DFT results

We ran harmonic transition-state theory on rev-vdW-DF2 on the reaction AlH2(Cp)* → AlH2* + (Cp)* on Al/Cu-terminated θ-CuAl2(101) (remark: this method missed its lab check on barriers; no saddle was found on the path) and found that its log10 of the forward rate constant in s⁻¹ (200 °C) is 7.0, its log10 of the forward rate constant in s⁻¹ (300 °C) is 8.2, its log10 of the forward rate constant in s⁻¹ (400 °C) is 9.0, its log10 of the backward rate constant in s⁻¹ (300 °C, per site at unit coverages) is 8.5 and its log10 of the reaction probability per collision from the gas (300 °C) is 0.0.
When the reaction Co(acac)3* → Co(acac)2* + acac* on Si-terminated CoSi2(111) precovered with 16.1 Si per nm² (1.49 nm² cell, acac: acetylacetonate) is calculated with harmonic transition-state theory on rev-vdW-DF2 (remark: this method missed its lab check on clean surfaces' barriers; the barrier may be far too high, as the path may not begin at the reactant's lowest pose; DFT didn't follow the whole path; may be too fast, as any rise to the separated fragments isn't counted), the log10 of the forward rate constant in s⁻¹ (200 °C) is -3.2, the log10 of the forward rate constant in s⁻¹ (300 °C) is 0.2, the log10 of the forward rate constant in s⁻¹ (400 °C) is 2.5 and the log10 of the reaction probability per collision from the gas (300 °C) is -7.4.
When the reaction Ir(EtCp)(CO)2* → Ir(cyclo[C(CHCH3)CHCHCHCH])(CO)2* + H* on Ir(111) precovered with 5.6 NH per nm² (in-plane cell area 1.61 nm²) is calculated with harmonic transition-state theory on rev-vdW-DF2 (remark: this method missed its lab check on clean surfaces' barriers; the layer rearranges into a higher form than its reference, and a lower one may exist; an adsorbate's ring lies on the surface, and has nearly left its metal; the layer has a lower arrangement that the search missed; the search may have missed a lower arrangement of the layer; may be too fast, as any rise to the separated fragments isn't counted), the log10 of the forward rate constant in s⁻¹ (200 °C) is 6.9, the log10 of the forward rate constant in s⁻¹ (300 °C) is 7.9 and the log10 of the forward rate constant in s⁻¹ (400 °C) is 8.7.
When SiHCl3(ads) → SiHCl2(ads) + Cl(ads) over Cl-precovered (8.5 per nm²) Co/Si-terminated CoSi(100) (in-plane cell area 1.17 nm²) is calculated with harmonic transition-state theory on r²SCAN+rVV10//rev-vdW-DF2 (remark: the same calculation in rev-vdW-DF2 missed its lab check on clean surfaces' barriers; the surface itself rearranges; the saddle has no imaginary mode on a rigid slab; the layer rearranges into a higher form than its reference, and a lower one may exist; the slab's lower magnetic state isn't used), the log10 of the forward rate constant in s⁻¹ (200 °C) is -16.7, the log10 of the forward rate constant in s⁻¹ (300 °C) is -11.9 and the log10 of the forward rate constant in s⁻¹ (400 °C) is -8.5.
When the reaction Ru(CH3)Cp(CO)2* → RuCp(CO)2* + CH3* on Ru(0001) precovered with 7.5 CO per nm² (in-plane cell area 1.59 nm²) is calculated with harmonic transition-state theory on rev-vdW-DF2 (remark: this method missed its lab check on clean surfaces' barriers; may be too fast, as any rise to the separated fragments isn't counted), the log10 of the forward rate constant in s⁻¹ (200 °C) is 8.6, the log10 of the forward rate constant in s⁻¹ (300 °C) is 9.4, the log10 of the forward rate constant in s⁻¹ (400 °C) is 9.9 and the log10 of the reaction probability per collision from the gas (300 °C, if the layer doesn't block it) is 0.0.
When the reaction NO* → N* + O* on Al-terminated D023-ZrAl3(110) is calculated with harmonic transition-state theory on RPBE//rev-vdW-DF2, the log10 of the forward rate constant in s⁻¹ (200 °C) is 11.8, the log10 of the forward rate constant in s⁻¹ (300 °C) is 12.1, the log10 of the forward rate constant in s⁻¹ (400 °C) is 12.3 and the log10 of the backward rate constant in s⁻¹ (300 °C, per site at unit coverages) is -18.0.
We ran harmonic transition-state theory on rev-vdW-DF2 on Rh(acac)2(ads) + O(ads) → Rh(acac)(ads) + CH3C(O)2CHC(CH3)O(ads) on Rh(100) (acac: acetylacetonate) (remark: this method missed its lab check on barriers; the barrier may be too low, as DFT didn't follow the whole path; DFT didn't follow the whole path) and found that its log10 of the forward rate constant in s⁻¹ (200 °C, per site at unit coverages) is -5.5, its log10 of the forward rate constant in s⁻¹ (300 °C, per site at unit coverages) is -2.0, its log10 of the forward rate constant in s⁻¹ (400 °C, per site at unit coverages) is 0.5 and its log10 of the backward rate constant in s⁻¹ (300 °C, per site at unit coverages) is 2.0.
We ran harmonic transition-state theory on optB88-vdW//rev-vdW-DF2 on the reaction MoH2(Cp)* → MoH2* + (Cp)* on Mo/Si-terminated tetragonal MoSi2(110) (remark: the same calculation in rev-vdW-DF2 missed its lab check on barriers) and found that its log10 of the forward rate constant in s⁻¹ (200 °C) is -4.4, its log10 of the forward rate constant in s⁻¹ (300 °C) is -1.2, its log10 of the forward rate constant in s⁻¹ (400 °C) is 1.1 and its log10 of the backward rate constant in s⁻¹ (300 °C, per site at unit coverages) is 10.3.
When the reaction Al(N(CH3)2)(dmap)* → Al(N(CH3)2)* + dmap* on Al-terminated Ni2Al3(10-11) (dmap: 1-dimethylamino-2-propoxide) is calculated with harmonic transition-state theory on optB88-vdW//rev-vdW-DF2 (remark: the same calculation in rev-vdW-DF2 missed its lab check on barriers), the log10 of the forward rate constant in s⁻¹ (200 °C) is -7.5, the log10 of the forward rate constant in s⁻¹ (300 °C) is -4.0, the log10 of the forward rate constant in s⁻¹ (400 °C) is -1.5 and the log10 of the backward rate constant in s⁻¹ (300 °C, per site at unit coverages) is -2.3.
When the reaction Si2Cl6* → 2 SiCl3* on Si-terminated C54-TiSi2(111) precovered with 1.7 C6H6 per nm² (in-plane cell area 1.82 nm²) is calculated with harmonic transition-state theory on rev-vdW-DF2 (remark: this method missed its lab check on clean surfaces' barriers; only an estimate, as no saddle converged; may be too fast, as any rise to the separated fragments isn't counted), the log10 of the forward rate constant in s⁻¹ (200 °C) is 7.1, the log10 of the forward rate constant in s⁻¹ (300 °C) is 8.1, the log10 of the forward rate constant in s⁻¹ (400 °C) is 8.8 and the log10 of the reaction probability per collision from the gas (300 °C, if the layer doesn't block it) is -3.1.
We ran harmonic transition-state theory on r²SCAN+rVV10//rev-vdW-DF2 on the reaction Mo(PhEt)* → Mo* + PhEt* on Mo(110) (PhEt: ethylbenzene) (remark: the same calculation in rev-vdW-DF2 missed its lab check on barriers; an adsorbate's ring lies on the surface, and has nearly left its metal) and found that its log10 of the forward rate constant in s⁻¹ (200 °C) is 7.4, its log10 of the forward rate constant in s⁻¹ (300 °C) is 8.4 and its log10 of the forward rate constant in s⁻¹ (400 °C) is 9.1.
When N(CH3)2 transfer from adsorbed Al(N(CH3)2)(Cp) to the Al/Co-terminated CoAl(110) surface leaving adsorbed Al(Cp) is calculated with harmonic transition-state theory on r²SCAN+rVV10//rev-vdW-DF2 (remark: the same calculation in rev-vdW-DF2 missed its lab check on barriers; an adsorbate's ring lies on the surface, and has nearly left its metal; the slab's lower magnetic state isn't used), the log10 of the forward rate constant in s⁻¹ (200 °C) is -2.0, the log10 of the forward rate constant in s⁻¹ (300 °C) is 0.8 and the log10 of the forward rate constant in s⁻¹ (400 °C) is 2.7.